Computed values

Crystal	Symmetry	Case	Theory	Remark	Result
Ba9In4	I4/m	(310) face	r²SCAN	-	specific surface energy 0.4 J/m^2
SrCa3La2Sb2O12	P1	(1-11) surface	r²SCAN	-	specific surface energy 1.3 J/m^2
ZrPtSn	F-43m	(110) surface	r²SCAN	-	specific surface energy 1.9 J/m^2
ScNiSi	Pnma	(101) face, slab: large	r²SCAN	-	F adsorption energy (r2SCAN) -2.29 eV
Hg3TeS2	C2	neutral vacancy on the mercury sublattice (VHg)	r2SCAN+rVV10	unsure	change in total supercell magnetisation on introducing a vacancy 0.00 μ_B
CuPSe	Pnma	-	r2SCAN+rVV10, for its lowest face	-	surface energy 0.50 J/m^2; electron work function 5.35 eV
Cu2ZnSiTe2Se2	C2	cobalt substituting for zinc (CoZn)	r2SCAN, against HSE06's band edges	-	acceptor transition level relative to the valence band maximum 1.06 eV; min(ET − EV, EC − ET) for the deepest defect level 0.29 eV
Ba8Sr7MgTi16O48	I4/mmm	(112) surface	r²SCAN	-	specific surface energy 1.2 J/m^2